DFT results

r²SCAN+rVV10 gives RbK2InCl6 [R3] an enthalpy of formation of -1.97 eV per atom.

r2SCAN gives ordered Cs0.5Rb0.5NO3 [C2/c] an enthalpy of formation of -1.05 eV per atom.

r²SCAN+rVV10 gives RbAg2NbSe4 [Ama2] an enthalpy of formation of -0.76 eV per atom.

r²SCAN+rVV10 predicts that ordered Rb0.5Na0.5TlCl4 [I-4] has an enthalpy of formation of -1.37 eV per atom.

r2SCAN predicts that Sc2Mg3Al3 [Pm] has an enthalpy of formation of -0.24 eV per atom.

r2SCAN gives NbRh2Pd2 [Cmcm] an enthalpy of formation of -0.41 eV per atom.

r2SCAN predicts that ZrFe4Si2 [Pnnm] has an enthalpy of formation of -0.41 eV per atom.

r2SCAN gives NbFePd4 [Cmmm] an enthalpy of formation of -0.27 eV per atom.

r2SCAN predicts that ScMoFe [Imma] has an enthalpy of formation of 0.00 eV per atom.

r2SCAN gives Ta2MoCo [Fm-3m] an enthalpy of formation of -0.15 eV per atom.

r2SCAN predicts that TlBiCr2O8 [P-3] has an enthalpy of formation of -1.64 eV per atom.

r²SCAN+rVV10 predicts that Fr2NpO3 [Cmc21] has an enthalpy of formation of -2.48 eV per atom.

r2SCAN gives Fe3Se4S2 [Pm] an enthalpy of formation of -0.34 eV per atom.

r2SCAN gives Co3NiGa4 [P4/mmm] an enthalpy of formation of -0.23 eV per atom.

r2SCAN gives InHfSbO6 [P-31c] an enthalpy of formation of -2.31 eV per atom.

r2SCAN gives MgCoNi [Amm2] an enthalpy of formation of -0.07 eV per atom.

r2SCAN gives CaLaPd8B2 [P6/mmm] an enthalpy of formation of -0.66 eV per atom.

r2SCAN gives La2Pd4InSn3 [P-4m2] an enthalpy of formation of -0.86 eV per atom.

r2SCAN gives WNi2RhPt2 [Pmc21] an enthalpy of formation of -0.14 eV per atom.

r2SCAN predicts that Sc3RhZn [Cmcm] has an enthalpy of formation of -0.55 eV per atom.

r2SCAN gives SrAg6Ge2 [P4/mmm] an enthalpy of formation of -0.17 eV per atom.

r2SCAN gives SmNi9In2 [P4/mbm] an enthalpy of formation of -0.21 eV per atom.

r2SCAN predicts that Li2CeAgBi2 [P-3m1] has an enthalpy of formation of -0.66 eV per atom.

r²SCAN+U gives Mn2FeO4 [C2/m] an enthalpy of formation of -1.91 eV per atom.